Simulation summary

Crystal  System  Theory  Remark  Result
Cl loss from cyclo[CH(SiCl2)CHCHCHCH]* to the surface, giving cyclo[CH(SiCl)CHCHCHCH]* + Cl*, on Si/Ti-terminated Ti5Si3(0001)  -  RPBE//rev-vdW-DF2  the program warned about an electronic state; the path may rise further; only an estimate, as no saddle converged; the top lies below the separated reactants or products  energy barrier for the surface reaction from the adsorbed initial state -0.11 eV
surface reaction SiFI(a) → SiI(a) + F(a) on the Si termination of HfSi(210) (unit cell axes b < c < a)  -  RPBE//rev-vdW-DF2  -  energy barrier for the surface reaction from the adsorbed initial state 0.45 eV
surface reaction Al(CH3CH(CH2)CH3)2(acac)(ads) → Al(CH3CH(CH2)CH3)2(ads) + acac(ads) on Al/Ru-terminated RuAl(110)  acac: acetylacetonate  r2SCAN+rVV10//rev-vdW-DF2  the same calculation in rev-vdW-DF2 missed its lab check; the barrier may be too low, as DFT didn't follow the whole path; DFT didn't follow the whole path; the slab's lower magnetic state isn't used  energy barrier for the surface reaction from the adsorbed initial state 1.19 eV; apparent activation barrier, referenced to the gas-phase reactant -1.72 eV
reaction AlCpI2* → AlCpI* + I* on Al-terminated NiAl(100)  -  rev-vdW-DF2  this method missed its lab check; an adsorbate's ring lies on the surface, and has nearly left its metal  energy barrier for the surface reaction from the adsorbed initial state 0.10 eV
*CH3OH → *CH2OH + *H on CO*-precovered Ir(111), 3.9 CO* nm⁻²  1.03 nm² cell  r2SCAN+rVV10//rev-vdW-DF2  the same calculation in rev-vdW-DF2 missed its lab check on clean surfaces' barriers  energy barrier for the surface reaction from the adsorbed initial state 0.83 eV; ETS − E(separately adsorbed products) 0.98 eV; change in apparent activation energy relative to the clean surface, both measured from the gas phase 0.18 eV
the reaction Ta(CH3)(NH)Cl* → Ta(NH)Cl* + CH3* on N-terminated ε-TaN(10-11)  -  rev-vdW-DF2  this method missed its lab check  energy barrier for the surface reaction from the adsorbed initial state 0.89 eV
H2* → 2 H* on F-precovered Rh(111) (11.9 F/nm²)  1.01 nm² cell  r2SCAN+rVV10//rev-vdW-DF2  the same calculation in rev-vdW-DF2 missed its lab check on clean surfaces' barriers; the saddle has no imaginary mode on a rigid slab; the saddle is mainly another motion than the bond's breaking; the slab's lower magnetic state isn't used  energy barrier for the surface reaction from the adsorbed initial state 0.70 eV; ETS − E(separately adsorbed products) 0.14 eV; apparent activation barrier, referenced to the gas-phase reactant 0.26 eV; change in apparent activation energy relative to the clean surface, both measured from the gas phase 0.91 eV
decomposition of CH3CH(CH3)O* into CH3CHCH3* and O* over Si/Ti-terminated TiSi2(131) in the C54 phase (lattice constants ordered a < b < c)  -  rev-vdW-DF2  this method missed its lab check  energy barrier for the surface reaction from the adsorbed initial state 1.04 eV
the reaction CH3CH2I* → C2H5* + I* on Pt(111)  -  r2SCAN+rVV10//rev-vdW-DF2  the same calculation in rev-vdW-DF2 missed its lab check; further bonds break past the saddle  energy barrier for the surface reaction from the adsorbed initial state 0.25 eV; apparent activation barrier, referenced to the gas-phase reactant -1.23 eV
elementary step *SiClN(CH3)2 → *SiN(CH3)2 + *Cl on the Ni/Si-terminated (010) facet of NiSi in the cell setting with b < a < c  -  r2SCAN+rVV10//rev-vdW-DF2  the same calculation in rev-vdW-DF2 missed its lab check  energy barrier for the surface reaction from the adsorbed initial state 0.81 eV
the reaction Mo(C6H6)2* → Mo(cyclo[CCHCHCHCHCH])(C6H6)* + H* on Si-terminated tetragonal MoSi2(112) precovered with 6.1 Cl per nm²  1.65 nm² cell  RPBE//rev-vdW-DF2  the surface itself rearranges; includes a transfer of charge that depends on the cell, and is probably overstated; the layer rearranges into a higher form than its reference, and a lower one may exist; the search may have missed a lower arrangement of the layer; may include a further rebuilding of the surface; only an estimate, as no saddle converged  energy barrier for the surface reaction from the adsorbed initial state 2.99 eV
dissociation of adsorbed AlH(CH3)2 into adsorbed Al(CH3)2 and H on Al/Sc-terminated Al3Sc(111) at a preadsorbed Sc coverage of 10.3 nm⁻²  1.16 nm² cell  RPBE//rev-vdW-DF2  the program warned about an electronic state; it may split as it lands  energy barrier for the surface reaction from the adsorbed initial state 0.35 eV
cyclopentadienyl transfer from adsorbed Hf(N(CH3)2)(Cp) to the Hf/N-terminated HfN(100) surface to leave adsorbed Hf(N(CH3)2)  -  optB88-vdW//rev-vdW-DF2  the same calculation in rev-vdW-DF2 missed its lab check; close to its periodic image, so may depend on the cell's size  energy barrier for the surface reaction from the adsorbed initial state 1.82 eV
CH3CH2I* → C2H5* + I* on acac-precovered Ru(0001) (2.5 acac/nm²)  1.59 nm² cell, acac: acetylacetonate  optB88-vdW//rev-vdW-DF2  the same calculation in rev-vdW-DF2 missed its lab check on clean surfaces' barriers  energy barrier for the surface reaction from the adsorbed initial state 0.41 eV; ETS − E(separately adsorbed products) 1.48 eV
the reaction AlCpI2* → AlI2* + (Cp)* on Al/Rh-terminated RhAl(110)  -  RPBE//rev-vdW-DF2  an adsorbate's ring lies on the surface, and has nearly left its metal; the barrier may be far too high, as the path may not begin at the reactant's lowest pose; only an estimate, as no saddle converged  energy barrier for the surface reaction from the adsorbed initial state 0.28 eV
*CH3OH → *CH2OH + *H on CH2CHCH2*-precovered Mo(321), 2.7 CH2CHCH2* nm⁻²  1.11 nm² cell  r2SCAN+rVV10//rev-vdW-DF2  the same calculation in rev-vdW-DF2 missed its lab check on clean surfaces' barriers; the layer rearranges into a higher form than its reference, and a lower one may exist  energy barrier for the surface reaction from the adsorbed initial state 0.77 eV; ETS − E(separately adsorbed products) 1.37 eV; change in apparent activation energy relative to the clean surface, both measured from the gas phase 0.40 eV
reaction Zr(CH3)2(Cp)* → Zr(CH3)2* + (Cp)* on Si-terminated ZrSi2(021) (axes c < a < b)  -  optB88-vdW//rev-vdW-DF2  the same calculation in rev-vdW-DF2 missed its lab check; only an estimate, as no saddle converged  energy barrier for the surface reaction from the adsorbed initial state 1.95 eV
WOF3* dissociation into WOF2* and F* on the Si-terminated (112) surface of tetragonal WSi2 with 12.9 preadsorbed O atoms per nm²  1.24 nm² cell  r2SCAN+rVV10//rev-vdW-DF2  the same calculation in rev-vdW-DF2 missed its lab check on clean surfaces' barriers; the surface itself rearranges; the layer rearranges into a higher form than its reference, and a lower one may exist; may include a further rebuilding of the surface; a reactant or product has no intact minimum; further bonds break past the saddle  energy barrier for the surface reaction from the adsorbed initial state 0.03 eV
AlH2(N(CH3)3)* decomposition to AlH2* and N(CH3)3* on the aluminum-terminated (10-11) surface of Ni2Al3  -  r2SCAN+rVV10//rev-vdW-DF2  the same calculation in rev-vdW-DF2 missed its lab check; only an estimate, as no saddle converged  energy barrier for the surface reaction from the adsorbed initial state 0.87 eV
CH3OH* dissociation into CH3O* + H* on ScSi(010) (Sc/Si termination, c < a < b setting)  -  RPBE//rev-vdW-DF2  -  energy barrier for the surface reaction from the adsorbed initial state 0.55 eV; apparent activation barrier, referenced to the gas-phase reactant 0.06 eV
HI* dissociation step to H* + I* on CoAl(110), Al/Co termination, 3.3 I per nm² precoverage  0.91 nm² cell  rev-vdW-DF2  this method missed its lab check on clean surfaces' barriers; the saddle is mainly another motion than the bond's breaking  energy barrier for the surface reaction from the adsorbed initial state 0.02 eV; ETS − E(separately adsorbed products) 2.47 eV
the reaction SiH3SiH2* → SiH3* + SiH2* on Si-terminated Mo3Si(110) precovered with 14.8 Si per nm²  1.35 nm² cell  r2SCAN+rVV10//rev-vdW-DF2  the same calculation in rev-vdW-DF2 missed its lab check on clean surfaces' barriers; the layer has a lower arrangement that the search missed  energy barrier for the surface reaction from the adsorbed initial state 0.95 eV; change in apparent activation energy relative to the clean surface, both measured from the gas phase 1.95 eV
the reaction CH3Cl* → CH3* + Cl* on Al/Cu-terminated θ-CuAl2(101)  -  RPBE//rev-vdW-DF2  -  energy barrier for the surface reaction from the adsorbed initial state 0.82 eV; apparent activation barrier, referenced to the gas-phase reactant 0.91 eV
CH2N(CH)CH2CH2N* → CHN(CH)CH2CH2N* + H* on Co/Si-terminated CoSi2(110)  -  RPBE//rev-vdW-DF2  -  energy barrier for the surface reaction from the adsorbed initial state 0.61 eV
reaction SiH3N(CH3)2* → N(CH3)2* + SiH3* on Ru/Si-terminated CsCl-type RuSi(110) precovered with 12.3 F per nm²  0.97 nm² cell  RPBE//rev-vdW-DF2  the surface itself rearranges; the layer rearranges into a lower form than its reference; an adsorbed state may be short-lived; it may split as it lands; the layer has a lower arrangement that the search missed; counts from the reactant's rearranged layer; the top may be too high, as its layer is in a higher form than the reactant's; may include a further rebuilding of the surface; only an estimate, as no saddle converged  energy barrier for the surface reaction from the adsorbed initial state 6.76 eV
the reaction AlH(iPr-amd)* → Al(iPr-amd)* + H* on Co(0001)  iPr-amd: N,N'-diisopropylacetamidinate  rev-vdW-DF2  this method missed its lab check  energy barrier for the surface reaction from the adsorbed initial state 0.28 eV
reaction CuI* → Cu* + I* on Al/Cu-terminated η2-CuAl(001) (axes b < c < a)  -  r2SCAN+rVV10//rev-vdW-DF2  the same calculation in rev-vdW-DF2 missed its lab check; the saddle has no imaginary mode on a rigid slab  energy barrier for the surface reaction from the adsorbed initial state 0.61 eV; apparent activation barrier, referenced to the gas-phase reactant -3.03 eV
reaction Al(dmap)(CH3)2* → Al(CH3)2* + dmap* on Ni(111)  dmap: 1-dimethylamino-2-propoxide  RPBE//rev-vdW-DF2  a pose with a barely broken bond is lower; only an estimate, as no saddle converged; further bonds break past the saddle; the reactant is unbound in this method, so this means little  energy barrier for the surface reaction from the adsorbed initial state 1.68 eV
the reaction SiHCl3* → SiCl3* + H* on Si-terminated PtSi(011) (axes b < a < c) precovered with 3.8 PF3 per nm²  1.58 nm² cell  r2SCAN+rVV10//rev-vdW-DF2  the same calculation in rev-vdW-DF2 missed its lab check on clean surfaces' barriers; the layer has a lower arrangement that the search missed  energy barrier for the surface reaction from the adsorbed initial state 0.38 eV; apparent activation barrier, referenced to the gas-phase reactant -0.09 eV; change in apparent activation energy relative to the clean surface, both measured from the gas phase 0.04 eV
reaction Ni(cyclo[C(CHCH3)CHCHCHCH])* → Ni* + cyclo[C(CHCH3)CHCHCHCH]* on Ni-terminated δ-Ni2Si(100) (axes b < a < c) precovered with 15.3 Si per nm²  1.05 nm² cell  optB88-vdW//rev-vdW-DF2  the same calculation in rev-vdW-DF2 missed its lab check on clean surfaces' barriers; the saddle has no imaginary mode on a rigid slab; DFT didn't follow the whole path; the saddle is mainly another motion than the bond's breaking  energy barrier for the surface reaction from the adsorbed initial state 0.84 eV; ETS − E(separately adsorbed products) 0.61 eV
reaction SiH3CH3* → SiH2CH3* + H* on Si-terminated MnP-type RhSi(011) (axes b < a < c) precovered with 4.4 PF3 per nm²  1.58 nm² cell  rev-vdW-DF2  this method missed its lab check on clean surfaces' barriers  energy barrier for the surface reaction from the adsorbed initial state 0.10 eV; ETS − E(separately adsorbed products) 0.56 eV
decomposition of SiH2Cl2* to SiH2Cl* + Cl* over Co/Si-terminated CoSi(100) in the presence of coadsorbed PF3 (4.3 nm⁻²)  1.17 nm² cell  RPBE//rev-vdW-DF2  the barrier may be too low, as DFT didn't follow the whole path; the reactant is unbound in this method, so this means little  energy barrier for the surface reaction from the adsorbed initial state 1.02 eV